Simulation summary

## ScAgCuAl [F4̄3m]
HSEsol results
calculated band gap: 0.00 eV

## ZrTiB4 [P6/mmm]
DFT (r2SCAN) results
lattice constant a: 3.095 Å
lattice constant c: 6.791 Å
density: 5.373 g/cm³
mean distance to the nearest neighbour: 2.014 Å

## PrCrO3 [R-3c]
DFT (PBEsol) results
formation energy: -2.73 eV per atom

## TiSnS4 [P3m1], -3% biaxial strain in the (0001) plane
r2SCAN+D3(BJ) results
volume: 20.4 Å³ per atom

## Nb₃Ru₆MnFe₂ [Immm]
DFT (PBEsol) results
Poisson's ratio (Hill average): 0.321
longitudinal speed of sound in a polycrystal: 6.040 km/s
transverse speed of sound in a polycrystal: 3.098 km/s
elastic Debye temperature: 426.4 K

## Na₂PbHgCl₆ [R3], +0.75% uniaxial deformation along [11̄00]
DFT (r2SCAN) results
lowest optical phonon at the zone centre (negative if imaginary): 51.27 cm⁻¹
mean electronic relative permittivity: 3.510
long-wavelength refractive index (mean over directions): 1.874

## YNiB₂ [Amm2], external pressure of 6 GPa
MACE-MPA-0 (machine-learned potential) results
remark: without LO-TO splitting
highest zone-center phonon frequency: 945 cm⁻¹

## MgTiO₃ (magnesium metatitanate) [R32]
hybrid DFT (HSE06) results
calculated band gap: 3.53 eV
experiment: MgTiO3 (R-3): band gap = 3.7 eV (298 K)

## KBa₂TlI₆ [R3]
PBEsol+D3 results
remark: doubtful: it includes the strain energy of another functional's geometry
formation energy: -1.87 eV per atom

## ReMo₃Se₈ [P6̄m2]
DFT (LDA) results
density of states within about 0.4 eV of the Fermi level: 0.317 states/eV per atom

## Ba₂ZrTiN₄ [I4̄], lattice fixed to that of Ba₂HfZrN₄
hybrid DFT (HSE06) results
calculated band gap: 2.98 eV

## SbAl₃As₄ [P3m1]
rev-vdW-DF2 results
volume: 25.7 Å³ per atom

## Ruddlesden–Popper Cs₃Cd₂Cl₇
hybrid DFT (HSE06) results
density: 3.724 g/cm³
mean distance to the nearest neighbour: 2.865 Å
lattice constant a: 5.313 Å
lattice constant c: 27.54 Å
mean distance from the Cs site to its first shell of neighbours: 3.685 Å

## Rb2SICl3Br2 [Fmm2]
r2SCAN+SOC results
calculated smallest direct gap: 1.666 eV

## SrCaO₂ [P4/nmm], superlattice period 2 + 2
rigid-ion Morse (force field) results
volume: 15.3 Å³ per atom

## ZrTiGe [I4/mmm]
PET-OMat-S (machine-learned potential) results
shear modulus (Hill average): 59.43 GPa
Young's modulus (Hill average): 153.3 GPa
energy relative to the P-62m structure: 0.38 meV/atom
Poisson's ratio (Hill average): 0.290

## TiCu2Ir [Fm-3m]
DFT (PBEsol) results
lowest optical phonon at the zone centre (negative if imaginary): 137.3 cm⁻¹

## SnSiSe₄ [I4̄]
DFT (PBEsol) results
remark: doubtful
mean electron effective mass: 0.24 electron masses

## Zn₂SnGeN₄ [I4̄], -0.5% uniaxial deformation along [001]
hybrid DFT (HSE06) results
calculated smallest direct gap: 2.039 eV

## YRu₂GeP [I4mm]
vdW-DF3-opt2 results
remark: doubtful: it includes the strain energy of another functional's geometry
formation energy: -0.89 eV per atom

## MgCd₂SSe₂ [P3m1]
hybrid DFT (HSE06) results
calculated band gap: 1.11 eV

## Be2Mg3Se5 [R3m]
DFT (PBEsol) results
bulk modulus: 56 GPa

## S (sulphur) [Cmcm], external pressure of 8 GPa
rVV10 results
remark: without LO-TO splitting
highest zone-center phonon frequency: 722 cm⁻¹
experiment: S (orthorhombic (rhombic), Fddd) at ambient pressure: highest zone-centre phonon = 477 cm⁻¹ (100 K, Raman-active Ag internal mode, Raman scattering)

## Mg₂Cd₂Sn₂Se₅S [Cm]
DFT (r2SCAN) results
volume: 23.3 Å³ per atom